First-principles data

formula	space group	system	theory	remark	result
tungsten cobalt nickel silicide (W<sub>8</sub>CoNiSi<sub>2</sub>)	#89	-	optB88-vdW	-	density of states N(E) averaged over approximately E<sub>F</sub> ± 0.4 eV 0.556 states/eV per atom
Ag2 Ni3 O8 Sb1	#166	-	GGA-PBEsol	-	density of states N(E) averaged over approximately E<sub>F</sub> ± 0.4 eV 0.452 states/eV per atom; spin polarisation near the Fermi level 68.53 %; maximum spin magnetic moment on a single atom 0.770 μB
titanium tungsten carbide (Ti<sub>3</sub>W<sub>3</sub>C<sub>5</sub>)	#8	-	r²SCAN	-	density of states N(E) averaged over approximately E<sub>F</sub> ± 0.4 eV 0.347 states/eV per atom
ordered NbAs<sub>0.375</sub>P<sub>0.625</sub>	#8	-	GGA-PBEsol	doubtful: the average over energy may be far from the value at the Fermi level itself, and can even change the other way	density of states N(E) averaged over approximately E<sub>F</sub> ± 0.4 eV 0.269 states/eV per atom
Ga3 P2 Sb1	#10	on the lattice of Ga3As2Sb	GGA-PBEsol	-	density of states N(E) averaged over approximately E<sub>F</sub> ± 0.4 eV 0.504 states/eV per atom
FeNiO2	R-3m	-	r²SCAN	-	density of states N(E) averaged over approximately E<sub>F</sub> ± 0.4 eV 0.598 states/eV per atom; spin polarisation near the Fermi level -99.97 %; maximum spin magnetic moment on a single atom 3.707 μB
intermetallic CoCu<sub>5</sub>Sn<sub>6</sub>	#164	-2% uniaxial strain along [1-100]	GGA-PBEsol	-	density of states N(E) averaged over approximately E<sub>F</sub> ± 0.4 eV 0.424 states/eV per atom; strain energy 1.885 meV/atom; applied uniaxial stress (σ > 0 for tension) -1.779 GPa
Hf3NbFe8	P3m1	-	SCAN	-	density of states N(E) averaged over approximately E<sub>F</sub> ± 0.4 eV 0.664 states/eV per atom; spin polarisation near the Fermi level -7.31 %; maximum spin magnetic moment on a single atom 2.397 μB
CoAg3Cu2Sn6	P-3m1	+2% uniaxial strain along [11-20]	GGA-PBEsol	-	density of states N(E) averaged over approximately E<sub>F</sub> ± 0.4 eV 0.461 states/eV per atom; strain energy 1.182 meV/atom; applied uniaxial stress (σ > 0 for tension) 1.085 GPa
TaSi5C3Ge3	Pm	-	GGA-PBEsol	-	density of states N(E) averaged over approximately E<sub>F</sub> ± 0.4 eV 0.306 states/eV per atom
hexagonal Mg<sub>2</sub>Ni	#180	-	TPSS	-	density of states N(E) averaged over approximately E<sub>F</sub> ± 0.4 eV 0.489 states/eV per atom
Nb1 S7 Se1 W3	#156	+2% biaxial strain in the (0001) plane	GFN1-xTB (tight binding)	-	density of states N(E) averaged over approximately E<sub>F</sub> ± 0.4 eV 0.248 states/eV per atom; strain energy 8.879 meV/atom; ⟨σ<sub>∥</sub>⟩ (tension positive) 3.920 GPa
tungsten niobium sulfide (W<sub>3</sub>NbS<sub>8</sub>)	#187	-	PBE+D3(BJ)	-	density of states N(E) averaged over approximately E<sub>F</sub> ± 0.4 eV 0.187 states/eV per atom
C5 Si4 Ta2	#166	-	optB88-vdW	-	density of states N(E) averaged over approximately E<sub>F</sub> ± 0.4 eV 0.181 states/eV per atom
tungsten chromium oxide (WCr<sub>3</sub>O<sub>8</sub>)	#65	-1.6% biaxial strain in the (001) plane	GGA-PBEsol	-	density of states N(E) averaged over approximately E<sub>F</sub> ± 0.4 eV 0.289 states/eV per atom; spin polarisation near the Fermi level 71.83 %; maximum spin magnetic moment on a single atom 2.496 μB; ⟨σ<sub>∥</sub>⟩ (tension positive) -6.589 GPa
cobalt nickel silicide (CoNi<sub>3</sub>Si<sub>8</sub>)	#221	-	revPBE	doubtful	density of states N(E) averaged over approximately E<sub>F</sub> ± 0.4 eV 0.180 states/eV per atom